Calculated properties

crystal & system & method & remark & smallest-magnitude principal value of the ³¹P hyperfine tensor [MHz] & ³¹P hyperfine parameter A$_{yy}$ (principal value of intermediate magnitude) [MHz] & largest-magnitude principal value of the ³¹P hyperfine tensor [MHz] \\
\hline
gallium(III) phosphide & Cr substituting for Ga ($\mathrm{Cr_{Ga}}$), charge 0, spin 3/2, about C3v symmetry, nucleus: P with 3 Ga at 2.35 Å and 1 Cr at 2.38 Å, 2.38 Å from the atom with the most spin & HSE06 & the isotropic part lacks core polarization & -7.00 & -12.1 & -12.1 \\
gallium(III) nitride & Li–P complex ($\mathrm{Li_{Ga}}$–$\mathrm{P_{N}}$), charge +1, spin 1/2, about C1 symmetry, nucleus: P with 1 N at 1.75 Å, 1 Li at 2.28 Å and 2 Ga at 2.32 to 2.33 Å, part of the defect and with the most spin & HSE06 & this charge is never the stable one; the isotropic part lacks core polarization & 109 & 111 & 678 \\